Simulation summary

HSE06 ΔSCF on r2SCAN+rVV10 geometries run on fluorine-terminated m-HfO₂(001) with a bridging F density of 7.6 nm⁻², Si atom (bonded to 4 F, and to O of the surface) of intact adsorbed SiF4, surface coverage 0.95 nm⁻² (remark: its lab check passed, but had no case like this; one of several forms of this termination; the surface is metastable, as it has a lower form; at best metastable, as a reacted form is lower) finished: core-level Si 2p3/2 binding energy (from the vacuum level of the adsorbate-free surface, calibrated to one measured line) = 109.93 eV
HSE run on HfZrO₄ [Pc, No. 7], Al(Hf)-Y(Hf) pair, polar orthorhombic phase, Hf and Zr in alternate (001) planes, charge -1, spin 1/2, about C1 symmetry, nucleus: Zr with 7 O at 2.02 to 2.33 Å, 2.33 Å from the atom with the most spin (remark: this charge is never the stable one) finished: quadrupole coupling eQVzz/h of ⁹¹Zr = -43.5 MHz, field-gradient asymmetry η = 0.63, net spin on the atom (in its Voronoi cell) = -0.007 electrons, net s spin on the atom (in its PAW sphere) = -0.001 electrons, net d spin on the atom (in its PAW sphere) = -0.005 electrons
r²SCAN run on zinc-blende GaAs [F-43m], Mg on Ga's site next to a vacancy of Ga, charge -2 (remark: such values missed their lab check, which had only other elements; one k-point can split like atoms by about 0.3 eV) finished: initial-state Ga 2p binding-energy shift from the perfect crystal (mean over 2 atoms 3.4 Å from the defect's centre) = -0.45 eV, initial-state Ga 2p binding-energy shift from the perfect crystal (mean over 2 atoms 3.5 Å from the defect's centre) = -0.75 eV, initial-state Ga 2p binding-energy shift from the perfect crystal (mean over 2 atoms 4.3 Å from the defect's centre) = -0.65 eV, initial-state Ga 2p binding-energy shift from the perfect crystal (one atom 5.1 Å from the defect's centre) = -0.64 eV, initial-state Ga 2p binding-energy shift from the perfect crystal (one atom 5.5 Å from the defect's centre) = 0.12 eV
ωB97M-V/C-PCM//B3LYP-D4 run on the aqueous cleavage of the Si-Ge bond of Si(OH)3-Ge(GeH3)3 (a cluster model of SiGe) by HF2⁻, 3 further explicit waters, etchant at 1 mol/L, associative path (remark: this method missed its lab check) finished: Gibbs energy of the reactant complex relative to the separated reactants (25 °C) = 5.0 kJ/mol, Gibbs energy of the first transition state relative to the separated reactants (Si-F forms, 25 °C) = 50.3 kJ/mol, Gibbs energy of the first intermediate relative to the separated reactants (adduct, 25 °C) = 28.2 kJ/mol, Gibbs energy of the second transition state relative to the separated reactants (Si-Ge breaks, 25 °C) = 17.1 kJ/mol, Gibbs energy of the second intermediate relative to the separated reactants (with the bond broken and a new group on the center, 25 °C) = -17.2 kJ/mol, Gibbs energy of the third transition state relative to the separated reactants (3 H transfers, 25 °C) = 10.1 kJ/mol
RPBE at r2SCAN's lattice run on beta-Ga₂O₃ [C2/m, No. 12], point defect N(O), O site with CN = 3, q = +1, Cs defect geometry finished: bond length N-O (at the defect) = 1.556 Å
HSE06 ΔSCF on r2SCAN+rVV10 geometries run on bare m-ZrO₂(1̄11) surface, C atom (bonded to 3 H and Ga, and to Zr of the surface) of intact adsorbed GaMe3, surface coverage 0.75 nm⁻² (remark: its lab check passed, but had no case like this) finished: core-level C 1s binding energy (from the vacuum level of the adsorbate-free surface, calibrated to one measured line) = 288.58 eV
ωB97M-V//r2SCAN+rVV10 run on fluorinated α-Al2O3(0001), with 15.3 F per nm², reaction Al(CF3COO)2* + F* → Al vacancy + AlF(CF3COO)2(g) at a top Al atom (originally bonded to 3 O and 3 F), 1.37 nm² cell (remark: not checked against measurements; a state may be metastable) finished: desorption energy of the etch product = 3.02 eV
rev-vdW-DF2 run on clean Mo(110), ordered monolayer of the sulfonic acid C6H6O3S (R-SO3H → RSO3* + ½ H2, R = phenyl), areal density 3.58 nm⁻², 1-molecule supercell (remark: this kind of calculation missed its lab check; such changes were mostly too negative) finished: change in work function on coating = -2.76 eV
LC-ωPBE-D3(BJ)/SMD//B3LYP-D4 run on cleavage of the Si–O bond by aqueous HF₂⁻ in the Si(OH)₃-OSi(OSiH₃)₃ cluster model of SiO₂, 3 extra explicit H2O, [etchant] = 1 M, associative pathway (remark: this method missed its lab check; in ωB97M-V/SMD it lies below a neighboring minimum, so is no barrier from that side) finished: Gibbs energy of the second transition state relative to the separated reactants (H transfer, 25 °C) = 31.7 kJ/mol
r²SCAN run on rhombohedral LiNbO₃ [R3c, No. 161], (101̄0)-oriented surface, LiNbO3-type structure, 13.3 Å slab, relaxed in the 1×1 cell, cut between atomic planes 1.13 Å apart, with O outermost on both sides, on one of the slab's two faces, for the O atom 1.23 Å below the outermost atom (remark: a lower magnetic state may have been missed; a lower structure may be missing; may depend on the slab's thickness) finished: outward displacement from the bulk site = -0.13 Å, lateral displacement from the bulk site = 0.61 Å, Bader charge = -1.10 e, shortest O-Nb distance = 1.776 Å
r²SCAN run on amorphous indium-zinc oxide (2:1 In:Zn), In atom (bonded to 5 O; 2.45 Å from the defect) at an O vacancy (charge 0; the missing O was bonded to 3 In and 1 Zn; nearest metals Zn at 1.8 Å, In at 1.8 Å, In at 2.5 Å, In at 2.7 Å and Zn at 3.8 Å) (remark: not checked against measurements; a learned potential made the glass; with the core hole its sign may differ) finished: initial-state In 1s binding-energy shift (relative to its element's mean in the defect-free film) = 0.26 eV, initial-state In 1s binding-energy shift (relative to the same atom without the defect) = -0.19 eV
harmonic transition-state theory on r2SCAN+rVV10//rev-vdW-DF2 run on reaction Rh(MeCp)(chd)* → Rh(cyclo[CH2CHCHCHCHCH])(MeCp)* + H* on Rh(100), chd: 1,3-cyclohexadiene (remark: the same calculation in rev-vdW-DF2 missed its lab check on barriers; a lower path, on which other bonds change too, may exist) finished: log10 of the reaction probability per collision from the gas (300 °C) = 0.0
HSE06+D3(BJ) run on interstitial hydrogen near the interface between amorphous HfO₂ and monolayer WSe₂, 0.4 Å into monolayer WSe₂ from interface 2, bonded to 1 O in charge state +1 and to 1 Hf in charge state -1 (remark: one site in one model) finished: net spin moment (charge state -1) = 0.00 μB, length of the H atom's shortest bond, to Hf (charge state -1) = 1.859 Å, intrinsic atomic orbital (IAO) charge of the H atom (charge state -1) = -0.31 e
RPBE on r2SCAN+rVV10 geometries run on ferroelectric orthorhombic (Pca2_1) Hf₀.₅Zr₀.₅O₂(111) sandwiched between short-circuited Rh(111) electrodes, 6 cation planes thick, ordered alloy, fcc Rh strained to fit the film, abrupt single-domain model, polarization counted from cubic fluorite, with 1/2 O added and 1/2 H added for each outermost cation at its top interface, polarized toward the top interface (remark: the same calculation in HSE06 missed its lab check) finished: electron barrier (interface that the polarization points away from) = 1.93 eV, electron barrier (interface that the polarization points toward) = 2.30 eV, hole barrier (interface that the polarization points away from) = 2.21 eV, hole barrier (interface that the polarization points toward) = 1.84 eV
LAK on r2SCAN geometries run on In-Ga-Zn oxide (amorphous, 1:2:1 metal atomic ratio), Zn atom (neighbours O at 1.98, 2.01, 2.10 and 2.38 Å; H at 1.78 Å; nearest metal Ga at 3.11 Å; 1.78 Å from the defect) at an O vacancy with one H 2.3 Å away (charge -1; as H on metal; the missing O was bonded to 1 In, 2 Ga and 1 Zn; the metals nearest to the vacant site are Ga at 1.6 Å, In at 1.7 Å, Ga at 2.5 Å, Zn at 2.6 Å and In at 3.7 Å) (remark: such values missed their lab check; a learned potential made the glass; metals trap two of the electrons, and in HSE06 such forms are almost never as stable as charge +1) finished: quadrupole coupling C_Q of ⁶⁷Zn = -11.0 MHz, field-gradient asymmetry η = 0.68
r2SCAN+rVV10 run on Si(110), with one F on each top Si atom, etch step Br(g) → Br (on its neighbour Si), with the surface's Si-Si parted (the first reaction of Br• near the Si-Si chain bond of (*Si)(*SiF)2SiF), 1.25 nm² cell (remark: without the halogen atom's spin-orbit coupling) finished: zero-point correction to the reaction energy (from the separated reactants to the product) = 0.01 eV